amorphous Al2O3 with a surface OH density of 7.2 nm⁻², surface Al atom (bonded to 5 O, and to O of the adsorbate; 1.8 Å below the adsorbate-free surface's top heavy atom) beside intact adsorbed 2,2,6,6-tetramethyl-3,5-heptanedione (enol), adsorbate coverage of 0.45 per nm² by r2SCAN on r2SCAN+rVV10 geometries (remark: one small patch, and a learned potential made the glass; the surface is metastable, as it has a lower form) => Q_Bader of Al (ground state) 2.53 e, atoms-in-molecules (AIM) charge on Al with the core vacancy present and its charge counted 2.99 e
wurtzite AlN in P63mc, Ga on Al's site next to a vacancy of N, charge +3, atom: Al with 4 N at 1.83 to 2.20 Å and 3 Al at 2.64 Å, 2.6 Å from the defect by DFT-r2SCAN => QTAIM atomic charge of Al in the ground state 2.39 e, Bader charge difference Δq of Al (defective minus pristine crystal) -0.02 e